Calculated properties

H solute at the Σ3 (111)[1-10] STGB in fcc Al, one solute atom per 0.83 nm² by r2SCAN (remark: not checked against measurements) -> energy change on moving the solute from an interstitial site in bulk Al to its most stable site on either fracture surface -0.59 eV